According to PBEsol on HSE06 geometries, Al on B's site next to B on N's site in h-BN in P63/mmc (at the measured lattice, charge +3, spin 1/2, about Cs symmetry, nucleus: B with 3 N at 1.43 to 1.55 Å, 2.47 Å from the atom with the most spin) has an isotropic ¹¹B hyperfine coupling constant of 12.6 MHz, an A_dip(¹¹B) (A∥ = A_iso + 2A_dip) of -1.05 MHz, a ¹¹B nuclear quadrupole coupling eQV_zz/h of 3.28 MHz and a Voronoi spin population of the atom of 0.029 electrons.